formula & symmetry & system & functional & remark & result \\
\hline
Ag₂NiSn & Pmmn, orthorhombic & - & PBEsol & - & atomic volume 16.1 Å³/atom \\
LiCu₂Al₂ & P4/nmm, tetragonal & - & SevenNet-l3i5 (machine-learned potential) & - & c11 47.26 GPa; c12 68.50 GPa; c13 61.53 GPa; c33 124.4 GPa; c44 23.31 GPa \\
PtNi₃Ge₂Si₂ & Pm, monoclinic & - & SevenNet-l3i5 (machine-learned potential) & without LO-TO splitting & highest-frequency Γ mode without LO–TO splitting 373 1/cm \\
2H-CuInO₂ & P6₃/mmc, hexagonal & - & PBEsol & doubtful & harmonic mean of the directional hole effective masses 2.586 mₑ \\
stannite Cu₂ZnGeSe₄ & I4̄2m, tetragonal & +2% biaxial strain in the (001) plane & LDA & - & strain energy 4.059 meV per atom; average in-plane stress (tensile positive) 1.556 GPa \\
MoCoSi & P6̄2m, hexagonal & - & PBE & - & E_form -0.43 eV atom⁻¹ \\
YGe2InTe5 & P3m1 & -1% biaxial strain in the (0001) plane & rev-vdW-DF2 & - & lattice strain perpendicular to the (0001) planes 0.810 % \\
TiVC₂ & R3̄m, rhombohedral & - & PET-OMAD-S (machine-learned potential) & - & atomic volume 9.2 Å³/atom \\